DFT results

Compound	Space group	System	Method	Remark	Result
A15 PtCr$_3$	Pm-3n, no. 223	-	PET-MAD-S 1.6 (machine-learned potential)	-	lowest optical phonon at the zone centre (negative if imaginary) 36.21 cm⁻¹
monoclinic RhIr$_3$Fe	Cm, no. 8	-	PET-OMat-S (machine-learned potential)	not the ground state	energy of formation -0.06 eV per atom
YIrAl2	Cmcm	-	LDA	-	energy of formation -0.87 eV per atom
tetragonal TaLaAsO	P4/nmm, no. 129	-	MACE-MPA-0 (machine-learned potential)	-	shear modulus (Hill average) 42.34 GPa; Young's modulus (Hill average) 114.2 GPa; elastic constant C11 193.7 GPa; elastic constant C12 148.2 GPa; elastic constant C13 88.74 GPa; elastic constant C33 139.0 GPa
Pd2Al	I4/mmm	-	BLYP	-	volume 15.6 Å³ per atom
MoPAs	Cmc21	-0.75% biaxial strain in the (001) plane	r2SCAN	-	lattice constant a 3.179 Å; lattice constant b 11.43 Å; lattice constant c 5.181 Å; density 7.125 g/cm³; mean distance to the nearest neighbour 2.348 Å; shortest distance from P to its first shell of neighbours 2.288 Å
orthorhombic PdFrH	Cmcm, no. 63	-	B1WC	-	volume 26.2 Å³ per atom
triclinic Zn$_2$AgI$_5$	P1, no. 1	-	MACE-MPA-0+D3(BJ) (machine-learned potential)	-	energy of formation -0.72 eV per atom